First-principles data

In4Hf2SnO12 (P1) / r2SCAN+rVV10 (remark: doubtful: it includes the strain energy of another functional's geometry) / formation energy: -2.55 eV per atom
Y5Pd4Ga (P4/mmm) / r²SCAN / formation energy: -0.87 eV per atom
Sr2RuGa6 (P-3), indium dopant on a gallium site, 1 out of 18 / PET-OMat-S (machine-learned potential) / substitution energy: 0.28 eV
β-indium monoselenide, tellurium dopant on an indium site, 1 out of 16 / HSE06+D3(BJ) (remark: doubtful: it includes the strain energy of another functional's geometry) / substitution energy: 2.60 eV
FeCo8 (C2/m) / r²SCAN / density of states within about 0.4 eV of the Fermi level: 0.721 states/eV per atom / spin polarisation near the Fermi level: -65.33 % / largest spin moment on one atom: 2.939 μB
Mg3Au12In (P4/mmm), neutral magnesium-site vacancy (site 2 of 2), 32-atom host supercell, chemical potentials taken from the elemental phases / r2SCAN+rVV10 / formation energy: 1.84 eV
BaCaTa2O6 (P4/mmm) / r2SCAN+rVV10 / density of states within about 0.4 eV of the Fermi level: 0.242 states/eV per atom
PdSi2P3 (Imm2), neutral phosphorus-site vacancy (next to 1 Pd and 3 Si), 30-atom simulation cell / HSE (remark: doubtful: the average over energy may be far from the value at the Fermi level itself, and can even change the other way) / density of states within about 0.4 eV of the Fermi level: 0.119 states/eV per atom
SrZnSbF (P4/nmm), neutral fluorine-site vacancy, 32-atom simulation cell / r²SCAN (remark: doubtful: the moment doesn't fit the electron count, so bands are partly filled on this k-mesh) / calculated gap between filled and empty levels: 0.000 eV
Y3Au2Zn, (110) film, about 13 Å thick / LDA / density of states within about 0.2 eV of the Fermi level: 0.812 states/eV per atom
CaNi3Cu2 (P6/mmm), cobalt dopant on a nickel site, 1 out of 18 / r²SCAN / lattice constant a: 4.917 Å / lattice constant c: 3.959 Å / mean distance from the doped site to its 8 nearest neighbours: 2.449 Å / change in volume per atom: 0.529 %
RaCdSbF (P4/nmm), neutral antisite cadmium on the antimony sublattice, 32-atom host supercell, chemical potentials taken from the elemental phases / GGA-PBEsol (remark: doubtful) / formation energy: 1.49 eV
NaBeSb (P63/mmc), germanium dopant on an antimony site, 1 out of 8 / GGA-PBEsol (remark: doubtful) / substitution energy: 1.12 eV
tungsten (Pm-3n), silicon on a lattice site (12-fold site), 1 out of 32 / HISS / density of states within about 0.4 eV of the Fermi level: 0.331 states/eV per atom
Y6VO12 (R-3), neutral oxygen-site vacancy (next to 1 V), 38-atom simulation cell / GGA-PBEsol (remark: doubtful) / net spin moment of the cell: 0.000 μB
Hf3RhCo2Al3 (P-62m), (10-10)-oriented surface, 5.9 Å thick layer / HSE (remark: doubtful) / density of states within about 0.2 eV of the Fermi level: 0.574 states/eV per atom
cubic Hf3N4 (I-43d), Cl substituting for N, 1 in 16 / r²SCAN (remark: doubtful) / mean distance from the doped site to its 9 nearest neighbours: 2.658 Å / change in volume per atom: 7.343 %
Mo4S5Se2Te, sheet / r2SCAN+rVV10 (remark: doubtful) / electron affinity: 3.89 eV
InAlSe2 (C2/c), (001)-oriented surface, 12.3 Å thick layer / GGA-PBEsol / ionization potential: 4.68 eV
ThNAt (P4/nmm), sheet, 3-layer-thick film / MS0 / mean electron effective mass: 0.54 electron masses
HgZn6Te7 (P1), arsenic dopant on a tellurium site (site 1 of 7), 1 out of 14 / HSE / calculated widest gap near the Fermi level: 1.550 eV / calculated gap between filled and empty levels: 0.000 eV
In5Al3As8 (Cm), neutral In vacancy (site 2 of 5), 32-atom cell / r2SCAN+D3(BJ) / net spin moment of the cell: 0.958 μB / largest spin moment on one atom: 0.376 μB
RhNi3, (100) film, about 8 Å thick ({0001} on the underlying hexagonal axes), with Co for the outermost Ni / GGA-PBEsol / density of states within about 0.2 eV of the Fermi level: 1.251 states/eV per atom / spin polarisation near the Fermi level: -57.89 % / largest spin moment on one atom: 1.923 μB
Sc5GeS5 (C2/m) / GGA-PBEsol / volume: 19.1 Å³ per atom